1. gallium zinc oxide (amorphous, 1 Ga per 5 Zn), Zn atom (bonded to 4 O; 2.80 Å from the defect) at interstitial H (charge -1; as H on metal; nearest metals Zn at 1.6 Å, Zn at 1.7 Å, Zn at 2.8 Å, Zn at 3.1 Å and Zn at 3.2 Å): r2SCAN (remark: such values missed their lab check; a learned potential made the glass; usually not the lowest form at this charge; includes a lasting rearrangement of the glass) ⁶⁷Zn quadrupolar coupling constant C_Q 27.3 MHz, EFG tensor asymmetry 0.34
2. a-In–Ga–Zn–O with cation ratio In:Ga:Zn = 1:3:6, Zn atom (bonded to 4 O and 1 H; to 5 O without the defect; 1.91 Å from the defect) at interstitial H (charge -1; as H on metal; nearest metals Zn at 1.7 Å, Zn at 1.9 Å, Zn at 2.0 Å, Zn at 3.1 Å and Zn at 3.4 Å): r2SCAN (remark: such values missed their lab check; a learned potential made the glass; usually not the lowest form at this charge; includes a lasting rearrangement of the glass) ⁶⁷Zn quadrupolar coupling constant C_Q -23.2 MHz, EFG tensor asymmetry 0.84
3. a-In–Ga–Zn–O with cation ratio In:Ga:Zn = 2:1:3, Zn atom (neighbours O at 1.96, 2.04, 2.04 and 2.05 Å; nearest metal In at 3.07 Å; 2.5 Å from the defect) at interstitial H (charge +1; as a hydroxyl; nearest metals Zn at 2.5 Å, Zn at 2.5 Å, Zn at 2.6 Å, In at 2.7 Å and In at 3.2 Å): LAK on r2SCAN geometries (remark: such values missed their lab check; a learned potential made the glass; includes a lasting rearrangement of the glass) ⁶⁷Zn quadrupolar coupling constant C_Q -15.7 MHz, EFG tensor asymmetry 0.53
4. amorphous In-Zn oxide (In:Zn = 1:2), Zn atom (bonded to 4 O; 3.05 Å from the defect) at interstitial H (charge +1; as a hydroxyl; nearest metals Zn at 2.3 Å, Zn at 2.4 Å, Zn at 2.6 Å, Zn at 2.6 Å and Zn at 2.6 Å): r2SCAN (remark: such values missed their lab check; a learned potential made the glass) ⁶⁷Zn quadrupolar coupling constant C_Q 28.1 MHz, EFG tensor asymmetry 0.27
5. gallium zinc oxide (amorphous, 1 Ga per 2 Zn), Zn atom (with a share of the trapped electrons; neighbours O at 2.01, 2.04 and 2.08 Å; nearest metal Zn at 2.50 Å; 1.87 Å from the defect) at an O vacancy with one H 3.9 Å away (charge -1; as H on metal; the missing O was bonded to 4 Zn; the metals nearest to the vacant site are Zn at 1.6 Å, Zn at 1.8 Å, Zn at 1.9 Å, Zn at 2.1 Å and Zn at 2.9 Å): HSE06 on r2SCAN geometries (remark: such values missed their lab check; a learned potential made the glass; it may ionize in a larger cell; metals trap two of the electrons, and in HSE06 such forms are almost never as stable as charge +1) ⁶⁷Zn quadrupolar coupling constant C_Q -17.7 MHz, EFG tensor asymmetry 0.87
6. indium zinc oxide (amorphous, 1 In per 5 Zn), Zn atom (bonded to 4 O; 3.88 Å from the defect) at an O vacancy holding two H (charge 0; as two H on metals; the missing O was bonded to 4 Zn; nearest metals Zn at 1.9 Å, Zn at 1.9 Å, Zn at 2.3 Å, Zn at 2.4 Å and Zn at 3.1 Å): HSE06 on r2SCAN geometries (remark: such values missed their lab check; a learned potential made the glass) ⁶⁷Zn quadrupolar coupling constant C_Q 13.9 MHz
7. gallium zinc oxide (amorphous, 2 Ga per 1 Zn), Zn atom (bonded to 4 O at 1.93 to 2.03 Å), undefected host, quenched structure no. 8: HSE06 on r2SCAN geometries (remark: such values missed their lab check; a learned potential made the glass) ⁶⁷Zn quadrupolar coupling constant C_Q 11.0 MHz
8. indium zinc oxide (amorphous, 5 In per 1 Zn), Zn atom (bonded to 4 O; 3.70 Å from the defect) at an O vacancy holding one H (charge +1; as H on metal; the missing O was bonded to 4 In; nearest metals In at 2.0 Å, In at 2.4 Å, In at 2.4 Å, In at 2.9 Å and In at 3.4 Å): HSE06 on r2SCAN geometries (remark: such values missed their lab check; a learned potential made the glass) ⁶⁷Zn quadrupolar coupling constant C_Q 26.1 MHz
9. indium zinc oxide (amorphous, 1 In per 3 Zn), Zn atom (bonded to 4 O; 3.77 Å from the defect) at an O vacancy with one H 3.0 Å away (charge -1; as H on metal; the missing O was bonded to 1 In and 3 Zn; the metals nearest to the vacant site are Zn at 1.4 Å, Zn at 1.5 Å, In at 2.1 Å, Zn at 2.5 Å and Zn at 3.2 Å): LAK on r2SCAN geometries (remark: such values missed their lab check; a learned potential made the glass; it may ionize in a larger cell; metals trap two of the electrons, and in HSE06 such forms are almost never as stable as charge +1) ⁶⁷Zn quadrupolar coupling constant C_Q 18.8 MHz